Simulation summary

At the PBEsol ΔSCF on r2SCAN+rVV10 geometries level, a surface Co atom (bonded to 9 Co, and to C of the adsorbate; 0.1 Å above the adsorbate-free surface's top heavy atom; one of 2 alike) beside the adsorbed product of the step Co(C5H5)(CO)* → Co(C5H5)* + CO* (earlier: CoCp(CO)2 dissociates at its bond to CO) on Co(0001) (clean surface) (adsorption density 1.19 nm⁻²) (remark: its lab check passed, but had no case like this; its calibration, in a metal, may not carry over; the product may have lower forms; about the mean of a spin-split line) shows a Co 2p3/2 core-level binding energy relative to EF (calibrated against one experimental peak) of 778.70 eV.